Simulation summary

Rh3Ga5 (P-1) by HSE06 → DOS near EF (about ±0.4 eV) 0.201 states/eV per atom